DFT results

1. Mg3RuPd2Sn3 [P-62m], (10-10) surface, 6.6 Å film: HSE06 (remark: doubtful: it includes the strain energy of another functional's geometry) surface formation energy 1.07 J/m²
2. barium strontium niobium oxide (Ba$_3$SrNb$_2$O$_9$) [P-3m1, #164], substitutional lutetium on the niobium site, 1 in 4: TASK net μ$_{spin}$ per cell 2.004 μB, largest atomic spin magnetic moment 0.580 μB